First-principles data

LaPtCd2 [Cmcm] by DFT-r2SCAN -> ρ_calc 9.94 g/cm^3, formation energy with respect to competing phases -27 meV/atom, cohesive energy of the solid 3.70 eV per atom, electronic DOS g(EF) 0.38 per eV per atom
YCrRuB6 [Imm2], no spin by DFT-r2SCAN -> ρ_calc 5.96 g/cm^3, cohesive energy of the solid 6.16 eV per atom, electronic DOS g(EF) 0.44 per eV per atom
tungsten trioxide (WO3) [Pnma] by r2SCAN+rVV10 -> ρ_calc 7.86 g/cm^3, formation energy with respect to competing phases 72 meV/atom, cohesive energy of the solid 6.50 eV per atom; vs measured: WO3 (P21/c): density = 7.16 g/cm³ (crystalline, approximate), cohesive energy = 2439.8 kJ/mol (atomisation enthalpy at 298 K)
magnesium carbonate (MgCO3) [Pnma] by DFT-PBE -> ρ_calc 2.81 g/cm^3, formation energy with respect to competing phases 35 meV/atom, cohesive energy of the solid 5.74 eV per atom; vs measured: MgCO3 (R-3c): cohesive energy = 5.648 eV per atom; MgCO3 (magnesite, R-3c): density = 3 g/cm³ (288 to 293 K)